Calculated properties

InBSb2 (P-4m2, no. 115), ε_[001] = -1.6%, uniaxial | r2SCAN meta-GGA | volume per atom 25.8 Å³ per atom
NiGe2 (Pnnm, no. 58), at the lattice parameters of PtGe2 | r2SCAN meta-GGA | electron-phonon coupling constant λ 0.848 | electron MFP at 300 K 3.690 nm
Pt2CuAl (I4/mmm, no. 139) | DFT (PBEsol) (remark: without LO-TO splitting) | maximum zone-center phonon frequency (no LO-TO splitting) 289 cm^-1
BaSrSc2Te6 (Cm, no. 8) | DFT (PBEsol) | mass per unit volume 5.035 g/cm³ | average nearest-neighbor distance 2.916 Å | cell length a 15.28 Å | b lattice parameter 5.786 Å | cell parameter along the c axis 8.279 Å | β (conventional cell) 103.2 degrees